Computed values

| Compound | Symmetry | Case | Method | Remark | Result |
|---|---|---|---|---|---|
| O-terminated TiN(111) with 1 ML O on the sites of the next N layer and H on 1/3 of the O atoms | - | reaction O-H* + MoO2Cl2 → O-MoOCl2(OH)* at a full inhibitor layer of trimethoxy(propyl)silane (bound by Si(nPr)(OMe)3 + H* → SiC5H13O2* + CH4O; 1.8 per nm²), lateral cell area 1.62 nm², under 10 Pa of gas | transition-state theory on optB88-vdW//r2SCAN+rVV10 | not checked against measurements; from a constrained structure, not a true saddle; the adsorbed precursor is ionized, so this holds only at about one per cell; the product can fall back, so it assumes a further step that takes 1 s; with estimated vibrations | log10 of the net rate per site in s⁻¹ at 250 °C, ignoring competing reactions -3.6; log10 of the net rate per site in s⁻¹ at 400 °C, ignoring competing reactions -5.8; log10 of the net rate per site in s⁻¹ at 550 °C, ignoring competing reactions -7.2 |
| AlCl3 on the Al/Sc-terminated (111) surface of Al3Sc | - | - | rev-vdW-DF2 | this method missed its lab check on binding energies | adsorption Gibbs free energy ΔG_ads(T, p) at T = 200 °C and p = 10 Pa, harmonic approximation -0.60 eV; adsorption Gibbs free energy ΔG_ads(T, p) at T = 300 °C and p = 10 Pa, harmonic approximation -0.37 eV; adsorption Gibbs free energy ΔG_ads(T, p) at T = 400 °C and p = 10 Pa, harmonic approximation -0.13 eV |
| hexagonal BN | - | As replacing N | DD-RSH-CAM | - | trap level Et − Ev (+/0) 1.26 eV; trap depth Ec − Et (+/0) 5.47 eV; trap level Et − Ev (0/-) 5.81 eV; trap depth Ec − Et (0/-) 0.92 eV; trap level Et − Ev (-/2-) 6.41 eV; trap depth Ec − Et (-/2-) 0.32 eV |
| silicon-doped zinc blende Al0.67Sc0.33N, 18.8% of cation sites, with vacancy compensation on 6.25% of cation sites | - | 0 GPa, Al20Sc16Si9N48 quasirandom supercell, single configuration | r2SCAN+rVV10 | not checked against measurements | ΔE vs. wurtzite (B4) 91.2 meV per formula unit |
| Cl* on clean In0.5Ga0.5As(110) | - | surface coverage 0.69 /nm² | r2SCAN+rVV10 | the alloy is an ordered stand-in | shortest Cl_ads–In_surf bond distance 2.38 Å |
| gas-phase reaction Bi(OEt)3 + NH3 → Bi(NH2)(OEt)2 + EtOH | - | - | CCSD(T)//PBE0-D3(BJ) | not checked against measurements | enthalpy of reaction at 298 K 36.9 kJ/mol |
| Cu2O(100) model of the Cu native oxide, with 5.6 bridging OH sites per nm² | - | H2O adsorbed on a full inhibitor layer of bis(dimethylamino)dimethylsilane (bound by SiMe2(NMe2)2 + H* → SiC4H12N* + C2H7N; 1.4 per nm²), lateral cell area 1.43 nm², under 10 Pa of gas | transition-state theory on rev-vdW-DF2//r2SCAN+rVV10 | r2SCAN+rVV10 missed its lab check on layers' densities and losses | log10 θeq of the intact molecule at 250 °C, neglecting reactions -7.1 |
| 2-atom Ag nucleus on a Ta(110) substrate | - | most stable structure located, not reacted with the substrate | r2SCAN+rVV10 | this method missed its lab check | energy gain per atom on clustering of isolated adatoms (positive if clustering is favourable) 0.00 eV; single-atom removal energy, referenced to an isolated adatom on the surface 0.01 eV; formation energy per atom relative to the bulk metal -0.29 eV; Eb/n relative to isolated gas-phase atoms (positive = bound) 3.46 eV |
| tetragonal P42/nmc phase of Hf0.5Zr0.5O2 with 1.56% of the O sublattice left vacant without charge compensation | - | Hf16Zr16O63 SQS supercell, one configuration, matched to the polar phase's (111) plane at 0% biaxial strain, own lowest-energy orientation | DFT-PBEsol | the same calculation in r2SCAN+rVV10 missed its lab check | orientationally averaged static dielectric constant, clamped cell 64.5; out-of-plane static permittivity at fixed strain, fourfold axis about 55° from the film normal 69.1; lowest eigenvalue of the clamped static dielectric tensor 18.9; intermediate principal static dielectric constant (strain-clamped) 77.1; highest principal static relative permittivity at constant strain 97.3 |
| isolated Ga⁰–Os⁰ atom pair | - | zero of energy at infinitely separated atoms, lowest electronic state obtained | scalar-relativistic Hartree-Fock | not checked against measurements | interatomic potential at 0.35 Å 8167.2 eV; interatomic potential at 0.4 Å 5543.8 eV; interatomic potential at 0.45 Å 3898.3 eV; interatomic potential at 0.5 Å 2804.2 eV; interatomic potential at 0.6 Å 1474.3 eV; interatomic potential at 0.7 Å 804.6 eV |
| m-HfO2 | - | pair made of C replacing O and Ti replacing Hf, charge +2, at a 3-fold site of O, C1 symmetry, local vibrational mode: the only one | RPBE at r2SCAN's lattice | its lab check passed, but had no case like this | harmonic vibrational frequency 894 cm-1 |
| amorphous mixed oxide of indium, gallium and zinc in the atomic proportions 10:1:1 | - | O atom (bonded to 3 In; 4.00 Å from the defect) at an O vacancy holding one H (charge +1; as H on metal; the missing O was bonded to 2 In and 1 Ga; nearest metals Ga at 2.0 Å, In at 2.4 Å, In at 2.7 Å, In at 3.1 Å and In at 3.3 Å) | HSE06 on r2SCAN geometries | such values missed their lab check; a learned potential made the glass | ¹⁷O quadrupole coupling C_Q (eQV_zz/h) 3.10 MHz |
| organosilicate glass (SiCOH) with two methyl groups to three Si (modelled as Si27C18O45H54) | - | one HCl molecule, at one cell's bottleneck, centred 1.64 Å from the nearest atom of the undisturbed glass, closest contact H to O 1.78 Å | transition-state theory on r2SCAN+rVV10 | not checked against measurements; the glass is a bond-switching model; what the saddle joins is unconfirmed; one of the path's saddles is unconfirmed, so the barrier may be too low; a lower path may be missing; the top is approximate, as no saddle converged; uncertain by an order of magnitude or more; a real film may be far more permeable | decimal logarithm of the permeability P (mol m⁻¹ s⁻¹ Pa⁻¹) of that simulation cell in the dilute-gas limit at 200 °C -16.5; decimal logarithm of the permeability P (mol m⁻¹ s⁻¹ Pa⁻¹) of that simulation cell in the dilute-gas limit at 400 °C -16.0 |
| GaN(0001), with OH on three in four of the top Ga atoms and H2O on the rest, after adsorbing 3.8 HF per nm² | - | removal of one surface atom as NH3(g), 1.05 nm² cell | rev-vdW-DF2//r2SCAN+rVV10 | not checked against measurements; a rebuilt layer, which a real surface needn't reach; an upper bound; the polar slab has an unscreened field; the starting surface has a lower form | removal energy of the most easily removed site found, with surface species providing any ligands 1.47 eV |
| a free-standing (110) film of 6 cation layers cut from polar orthorhombic (Pca21) ZrO2 | - | polar axis c, bare | HSE06 on r2SCAN+rVV10 geometries | not checked against measurements; the k-mesh can miss a band edge | E_vac − E_VBM averaged over both surfaces 6.54 eV; mean electron affinity of the two faces 1.45 eV; calculated band gap (counting any surface states) 5.09 eV |
| a-Nb2O5 | - | one H2 molecule, energetically preferred site in one glass model, centered 2.79 Å from the nearest atom of the unperturbed network, closest approach H–O at 2.54 Å, guest at rest | r2SCAN+rVV10 | a learned potential made the glass | harmonic wavenumber ν̃ of the highest-frequency guest mode in a rigid glass matrix 4340 cm-1; 2nd highest harmonic frequency from the guest-only partial Hessian 410 cm-1; 3rd highest harmonic frequency of the guest (host atoms fixed) 370 cm-1; 4th highest harmonic frequency of the guest (host atoms fixed) 300 cm-1; 5th highest harmonic frequency of the guest (host atoms fixed) 250 cm-1; 6th highest harmonic frequency of the guest (host atoms fixed) 220 cm-1 |
| HfO2:Mg (Pca2₁, 6.25% cation-site substitution, 3.12% of O sites vacant for charge balance) | - | 0 GPa, Hf30Mg2O62 quasirandom supercell, single configuration | r2SCAN+rVV10 | - | ECN of Mg 5.2; mean bond length around Mg 2.077 Å; ECN of Hf 6.6; mean bond length around Hf 2.125 Å; ECN of O 3.4; mean bond length around O 2.122 Å |
| Mo(110), with half a layer of O in threefold hollows (2×1) | - | Si atom (in Cl2HSi; bonded to H and 2 Cl, and to O of the surface) of reacted SiHCl3 (split into Cl2HSi (on O) and Cl (on Mo)), coverage 0.89 per nm² | r2SCAN ΔSCF on r2SCAN+rVV10 geometries | not checked against measurements; other products may be lower | EB(Si 2p3/2) + φ(adsorbate-free surface) − EB(Si 2p3/2 of gaseous SiHCl3, site bonded to H and 3 Cl) -1.60 eV; initial-state part of the Si 2p3/2 shift (relative to Si bonded to H and 3 Cl in gaseous SiHCl3, after adding the adsorbate-free surface's work function) 0.27 eV; final-state (screening) part of the Si 2p3/2 shift (relative to Si bonded to H and 3 Cl in gaseous SiHCl3, after adding the adsorbate-free surface's work function) -1.87 eV |
| interstitial F at the Σ5 (310)[001] symmetric tilt grain boundary in θ-CuAl2 | - | one segregated atom for every 0.91 nm² of boundary | DFT-PBEsol | not checked against measurements | change in ideal work of separation per segregant atom, Rice-Wang thermodynamic model, segregant at its most favourable site on either fracture surface (negative if embrittling) -1.57 eV |
| W (110), bare | - | reaction CoCp(CO)2 → C7H4CoO2* + H* (by C-H scission; CoCp(CO)2 = dicarbonyl(cyclopentadienyl)cobalt), surface cell area 1.13 nm² | rev-vdW-DF2//r2SCAN+rVV10 | r2SCAN+rVV10 missed its lab check on barriers | energy of the transition state with respect to the separated reactants -3.60 eV |
| RhTaP | Pnma, no. 62 | r2SCAN-optimized geometry with lattice parameters b < a < c | DFT-r2SCAN | - | resistivity–mean free path product for transport along a, constant-λ approximation 16.8 ×10⁻¹⁶ Ω m²; b-axis ρ₀λ figure of merit in the constant-mean-free-path approximation 15.5 ×10⁻¹⁶ Ω m²; ρ₀λ product along c (constant mean free path approximation) 14.8 ×10⁻¹⁶ Ω m²; ρλ (constant λ, from direction-averaged σ) 15.7 ×10⁻¹⁶ Ω m² |
| amorphous mixed oxide of indium, gallium and zinc in the atomic proportions 5:1:3 | - | In atom (with a share of the trapped electrons; neighbours O at 2.18, 2.19, 2.28, 2.31 and 2.52 Å; nearest metal In at 2.91 Å; 1.89 Å from the defect) at an O vacancy holding one H (charge -1; as H on metal; the missing O was bonded to 2 In, 1 Ga and 1 Zn; nearest metals In at 1.8 Å, In at 1.9 Å, In at 2.7 Å, In at 3.3 Å and Ga at 3.6 Å) | LAK on r2SCAN geometries | such values missed their lab check, which had only other elements; a learned potential made the glass; it may ionize in a larger cell; metals trap two of the electrons, and in HSE06 such forms are almost never as stable as charge +1; the sign means little, as η is near 1 | ¹¹⁵In quadrupolar coupling constant C_Q -250 MHz; EFG tensor asymmetry 0.87 |
| ZnGaInO4 | P2/m, no. 10 | pair made of Li replacing Zn and a missing O atom, ordered cation distribution, stable (not metastable) configuration for each charge state | DFT-r2SCAN | one charge would lose its carrier to a band; not checked against measurements | trap level Et − Ev (+/-) 1.88 eV; pressure dependence of the (+1/-1) level above EV, d(ET − EV)/dP -9 meV/GPa; d[EC − ε(+1/-1)]/dP 29 meV/GPa |
| gaseous IrH3 | - | name: iridium trihydride | B2GP-PLYP-D3(BJ)//ωB97X-D3(BJ) | not checked against measurements; includes a large, rough spin-orbit shift | vertical ionization potential 9.00 eV |